Task: estimate the r2SCAN+rVV10 result for Cr(110) [Im3̄m] on a NaHF₂(011̄2) [R3̄m] substrate.
Answer: shortest film–substrate distance 2.22 angstrom and interfacial dipole energy 2.23 eV

Q: What does r2SCAN+rVV10 give for Fm-3m YH2(111) on P21 Te2O5(001)?
A: The shortest film–substrate distance is 2.14 angstrom and the interfacial dipole energy is -2.63 eV.

Task: estimate the r2SCAN+rVV10 with HSE06 band edges result for the SnO₂(101) [P4₂/mnm]/PbO(100) [Pbcm] heterojunction.
Answer: ΔEv (SnO₂ relative to PbO) -2.53 eV and ΔEc (SnO₂ relative to PbO) -2.58 eV

Q: What does r2SCAN+rVV10 with HSE06 band edges give for the SnF₃(100) [Fm3̄m]/SrS(100) [Fm3̄m] heterojunction?
A: The ΔEv (SnF₃ relative to SrS) is -1.85 eV and the ΔEc (SnF₃ relative to SrS) is -1.29 eV.

Q: What does r2SCAN+rVV10 with HSE06 band edges give for the TiO₂(100) [P4₂/mnm]/RuSi(100) [P2₁3] heterojunction?
A: The ΔEv (TiO₂ relative to RuSi) is -2.64 eV and the ΔEc (TiO₂ relative to RuSi) is 0.0351 eV.

Task: estimate the r2SCAN+rVV10 with HSE06 band edges result for monolayer WSi₂N₄ stacked on monolayer GaGeTe (remark: this method failed a lab check: barrier for holes).
Answer: ΔEv (GaGeTe relative to WSi₂N₄) 0.404 eV

Q: What does r2SCAN+rVV10 give for R-3m KLaTe2(0001) on P3221 SiO2(10-10)?
A: The shortest film–substrate distance is 2.60 angstrom.

Task: estimate the r2SCAN+rVV10 with HSE06 band edges result for Pm-3m TmMg(100) on R-3m SrCN2(01-12) (remark: this method failed a lab check: a barrier's change between two metals on one substrate; 4f levels left out).
Answer: electron barrier height 0.689 eV and hole barrier height 3.72 eV